First-principles data

dissociation of adsorbed MoOCl4 into adsorbed MoOCl3 and Cl on H-precovered Mo(321) (10.8 H atoms per nm²), slab area 1.11 × 10⁻¹⁴ cm² per cell
functional: RPBE//rev-vdW-DF2
remark: any barrier to entering the layer is left out; the top lies below the separated reactants or products
energy of the transition state relative to the gas-phase reactant: -2.68 eV

reaction Al(CH3)3* → Al(CH3)2* + CH3* on Al/Ni-terminated NiAl(110) precovered with 2.4 dmap per nm², 1.64 nm² cell, dmap: 1-dimethylamino-2-propoxide
functional: r2SCAN+rVV10//rev-vdW-DF2
remark: the same calculation in rev-vdW-DF2 missed its lab check on clean surfaces' barriers; the layer has a lower arrangement that the search missed; the saddle has no imaginary mode on a rigid slab
activation barrier from the adsorbed reactant: 0.08 eV

trimolybdenum silicide (space group #223), Cr3Si-type, (001)[110] shear, other stress components relaxed
functional: r²SCAN
remark: this method missed its lab check
ideal shear strength (first peak of the true stress): 22.9 GPa
ratio of the ideal strength to the shear modulus: 0.192

COOH adsorbed on (10-15)-oriented Ru precovered with ethylbenzene at 1.8 × 10¹⁴ molecules/cm², 1.69 nm² cell, PhEt: ethylbenzene
functional: RPBE//rev-vdW-DF2
remark: the same calculation in rev-vdW-DF2 missed its lab check on clean surfaces
formation energy (against H2O(g), CH4(g) and H2(g)): 1.34 eV

amorphous indium-zinc oxide (1:3 In:Zn), O atom (bonded to 3 Zn; 3.10 Å from the defect) at an O vacancy with one H 3.4 Å away (charge -1; as H on metal; the missing O was bonded to 4 Zn; the metals nearest to the vacant site are In at 1.8 Å, Zn at 1.9 Å, Zn at 1.9 Å, Zn at 2.7 Å and Zn at 3.1 Å)
functional: LAK on r2SCAN geometries
remark: such values missed their lab check; a learned potential made the glass; it may ionize in a larger cell; metals trap two of the electrons, and in HSE06 such forms are almost never as stable as charge +1
quadrupole coupling C_Q of ¹⁷O: 3.36 MHz

gaseous InCl(OH)2, name: chlorodihydroxoindium
functional: binary-encounter-Bethe (BEB) theory on Hartree-Fock orbitals with an ωB97M-V threshold
remark: this method missed its lab check
peak total electron-impact ionization cross section: 9.94 Å²

NH2/NH-terminated β-Si3N4(0001) (6.0 and 6.0 nm⁻², respectively), reaction N-TaCl4* + N2H4 → N-TaCl3(NHNH2)* + HCl (co-reactant's ligand exchange; following N-H* + TaCl5 → N-TaCl4* + HCl; the grafted Ta is bonded to one N of the surface; one surface proton has also moved), simulation box cross-sectional area: 1.50 nm2
functional: r2SCAN+rVV10
remark: other bonds change too
highest occupied level of the slab (after the step, with any gaseous product gone, relative to vacuum): -5.35 eV
lowest unoccupied level of the slab (after the step, with any gaseous product gone, relative to vacuum): -3.29 eV
change in the cell's outward dipole (after the step, with any gaseous product gone, from the surface before the step): 0.49 e Å

adsorbed CHCHC splitting into adsorbed CHC and CH on tetragonal MoSi2(110) with Mo/Si termination
functional: optB88-vdW//rev-vdW-DF2
remark: the same calculation in rev-vdW-DF2 missed its lab check
activation barrier from the adsorbed reactant: 2.04 eV

SiMe3(NMe2) adsorbed on TiN(111), with a full layer of F in the places of the next N, non-dissociative adsorption, θ = 1.08 nm⁻²
functional: r2SCAN+rVV10
remark: an idealized termination
net Bader charge on the adsorbate: 0.04 e
work function change on adsorption: -0.17 eV

hydroxylated α-Al2O3(0001) with 15.3 bridging OH per nm², reaction O-H* + O-Ti(OH)3* → (O)2Ti(OH)2* + H2O (condensation; following O-H* + TiCl4 → O-TiCl3* + HCl and then O-TiCl3* + H2O → O-TiCl2(OH)* + HCl and then O-TiCl2(OH)* + H2O → O-TiCl(OH)2* + HCl and then O-TiCl(OH)2* + H2O → O-Ti(OH)3* + HCl; the grafted Ti is bonded to one O and two OH of the surface), simulation box cross-sectional area: 1.37 nm2
functional: transition-state theory on HSE06-D3(BJ)//r2SCAN+rVV10
remark: not checked against measurements; the products lie above the transition state
log10 of the rate constant of crossing the barrier in s⁻¹ (100 °C): 6.2
log10 of the rate constant of crossing the barrier in s⁻¹ (200 °C): 7.6
log10 of the rate constant of crossing the barrier in s⁻¹ (300 °C): 8.5
log10 of the rate constant of crossing the barrier in s⁻¹ (400 °C): 9.1

single W adatom on a free-standing 2H-WSe2 monolayer biaxially strained by −2% (compressive)
functional: r2SCAN+rVV10+SOC
remark: the same atoms are lower as another defect; such values missed their lab check
transition level above valence band (+1/0): 0.07 eV
transition level below conduction band (+1/0): 1.35 eV
transition level relative to the vacuum level (+1/0): -4.96 eV

bare tetragonal W2N(001), of the β-Mo2N type, etch step *NH + HCl(g) → Cl (on 2 W) + *NH-H (HCl splitting its H-Cl bond; once the site has reacted with 1 HCl), periodic surface cell, 1.46 nm² in area
functional: r2SCAN+rVV10
remark: the reference surface relaxed to a lower form; the saddle covers only a later part of the step; the surface is metastable, as it has a lower form
N-H distance at the transition state (a bond that the reaction forms): 1.19 Å
Cl-H distance at the transition state (a bond that the reaction breaks): 3.00 Å
lower bound on the transition state's imaginary frequency: 436 cm-1